monoclinic Co2NiAl3 in #12 by r2SCAN => computed Eg 0.00 eV
Sc2HfN in Immm by HSE06 => average volume per atom 18.2 Å3/atom
rhombohedral CsLiS in #166 by WC => computed Eg 1.38 eV
orthorhombic BeCd2S2Se in #44 by PBEsol => lowest optical-branch frequency at the BZ center (negative for an imaginary mode) 46.40 cm-1
Sn4GeTe5 in R-3m by MACE-MPA-0 (machine-learned potential) => elastic stiffness constant C44 36.63 GPa, Poisson's ratio νH in the Hill approximation 0.263, isotropic aggregate VP 3.313 km/s, isotropic aggregate VS 1.879 km/s, θD^el 196.9 K [observed: Sn0.8Ge0.2Te (alloy, NaCl type, Fm-3m): Debye temperature 130 K (powder, effective value for Sn atoms, cubic phase, p-type, Mössbauer recoilless fraction)]
trigonal Mg4CdZnO6 in #164 by mBJ => reflectance (589 nm) 7.098 %, real refractive index (589 nm) 1.726, 589 nm extinction coefficient 0.000, real refractive index (193 nm) 1.891, 193 nm extinction coefficient 0.332
WS3 in Pmma by HSE06 (remark: doubtful: it relaxed to a cell whose proportions differ from the given one's by over 8%) => density of electronic states g(E) within roughly 0.4 eV on either side of the Fermi level 0.154 states/eV per atom, max. Γ phonon freq. (computed cell) 571.0 cm-1
tetragonal GaB2N2P in #119 by SCAN => orientationally averaged effective hole mass (harmonic average) 0.350 m_0